Calculated properties

At the HSE06 (partly with r2SCAN force constants) + T-matrix and Boltzmann transport level, Gd on Si's site in 4H-SiC [P63mc] (4H polytype, quasi-cubic (k) Si site, charge -1, no free-carrier scattering, averaged over directions) (remark: the same calculation in r2SCAN missed its lab check on dopants that give free carriers; the defect's scattering is probably a little low; from a small supercell, whose images affect the defect strongly) shows a phonon thermal conductivity at 300 K and a defect density of 1 × 10¹⁷ cm⁻³ of 467 W m⁻¹ K⁻¹, a lattice thermal conductivity at 300 K for a defect concentration of 1 × 10¹⁸ cm⁻³ of 437 W m⁻¹ K⁻¹, a lattice thermal conductivity (LTC) with 1 × 10^19 defects/cm^3 at T = 300 K of 319 W m⁻¹ K⁻¹ and a lattice thermal conductivity at 300 K for a defect concentration of 1 × 10²⁰ cm⁻³ of 136 W m⁻¹ K⁻¹.

At the HSE06 (partly with r2SCAN force constants) + T-matrix and Boltzmann transport level, Se_Ge in diamond-cubic germanium [Fd-3m, cubic] (neutral, defect concentration 1 × 10²⁰ cm⁻³) (remark: the same calculation in r2SCAN missed its lab check; rough, as its electronic state depends on the k-points; the force constants are rough) shows a LTC at 300 K with the defect modelled solely by its mass difference ΔM of 66.3 W m⁻¹ K⁻¹ and a lattice thermal conductivity κL at 300 K including only the force-constant perturbation of the defect of 38.3 W m⁻¹ K⁻¹.

According to HSE06 (partly with r2SCAN force constants) + T-matrix and Boltzmann transport, P_Si in beta-trisilicon tetranitride (q = -1, P relaxed into a vacancy–P_i-like complex, phonon–electron scattering omitted, n_def = 1 × 10^20 cm^-3, directional avg.) (remark: the same calculation in r2SCAN missed its lab check on dopants that give free carriers; the defect's scattering is probably a little low; this method makes the pure crystal's conductivity far too high) has a lattice contribution to thermal conductivity at 300 K including boundary scattering with Lb = 20 nm of 18.3 W m⁻¹ K⁻¹, a lattice contribution to thermal conductivity at 300 K including boundary scattering with Lb = 100 nm of 37.4 W m⁻¹ K⁻¹ and a lattice contribution to thermal conductivity at 300 K including boundary scattering with Lb = 1000 nm of 72.4 W m⁻¹ K⁻¹.

According to PBEsol (partly with r2SCAN force constants) + T-matrix and Boltzmann transport, Fe_Zn in IGZO [R3m, rhombohedral] (ordered cell, q = +2, 4 unpaired spins, no phonon-electron scattering, isotropic average) (remark: the same calculation in r2SCAN missed its lab check on dopants that give free carriers; the defect's scattering is probably a little low; leaves out scattering by the defect's spin or reorientation; the real, disordered material conducts heat much less well) has a phonon thermal conductivity at 300 K and a defect density of 1 × 10¹⁷ cm⁻³ of 23.2 W m⁻¹ K⁻¹, a lattice thermal conductivity at 300 K for a defect concentration of 1 × 10¹⁸ cm⁻³ of 23.1 W m⁻¹ K⁻¹, a lattice thermal conductivity (LTC) with 1 × 10^19 defects/cm^3 at T = 300 K of 22.5 W m⁻¹ K⁻¹, a lattice thermal conductivity at 300 K for a defect concentration of 1 × 10²⁰ cm⁻³ of 19.0 W m⁻¹ K⁻¹ and a lattice part of the thermal conductivity at 300 K with 1 × 10²¹ defects per cm³ of 11.3 W m⁻¹ K⁻¹.